Computed values

wurtzite AlN containing 16.7 at.% lanthanum relative to total cations, (0001) layer biaxially strained by -2%, one Al40La8N48 quasirandom cell, no configurational averaging by DFT-LDA (remark: not checked against measurements) → clamped static relative permittivity perpendicular to the c axis 11.57, static k value along c at fixed strain 13.57
wurtzite AlN with In on 41.7% of the cation sites, stress-free, one quasi-random Al28In20N48 cell by DFT (PBEsol) → clamped static relative permittivity perpendicular to the c axis 10.10, static k value along c at fixed strain 11.52
wurtzite Zn0.67Mg0.33O with Sc on 4.17% of the cation sites and compensating vacancies on 2.08% of the cation sites, stress-free, one quasi-random Zn29Mg16Sc2O48 cell by HSE06 hybrid DFT (remark: not checked against measurements) → clamped static relative permittivity perpendicular to the c axis 7.06, static k value along c at fixed strain 10.93
wurtzite ZnO containing 8.33 at.% calcium relative to total cations, (0001) layer biaxially strained by +3%, one Zn44Ca4O48 quasirandom cell, no configurational averaging by r2SCAN meta-GGA (remark: not checked against measurements) → clamped static relative permittivity perpendicular to the c axis 9.37, static k value along c at fixed strain 10.92
wurtzite Zn0.67Mg0.33O with Li on 4.17% of the cation sites and compensating vacancies on 2.08% of the O sites, fully relaxed, single Zn30Mg16Li2O47 SQS by r²SCAN+rVV10 (remark: not checked against measurements) → clamped static relative permittivity perpendicular to the c axis 7.08, static k value along c at fixed strain 8.31
wurtzite AlN containing 8.33 at.% gadolinium relative to total cations, (0001) layer biaxially strained by -2%, one Al44Gd4N48 quasirandom cell, no configurational averaging by r²SCAN+rVV10 (remark: not checked against measurements) → clamped static relative permittivity perpendicular to the c axis 8.33, static k value along c at fixed strain 9.88
wurtzite AlN containing 33.3 at.% gadolinium relative to total cations, (0001) layer biaxially strained by +2%, one Al32Gd16N48 quasirandom cell, no configurational averaging by r2SCAN meta-GGA (remark: not checked against measurements) → clamped static relative permittivity perpendicular to the c axis 11.28, static k value along c at fixed strain 14.96
wurtzite GaN co-doped with Zn (4.17% of cation sites) and Sn (4.17% of cation sites), fully relaxed, single Ga44Zn2Sn2N48 SQS by DFT (PBEsol) (remark: not checked against measurements) → clamped static relative permittivity perpendicular to the c axis 10.44, static k value along c at fixed strain 11.59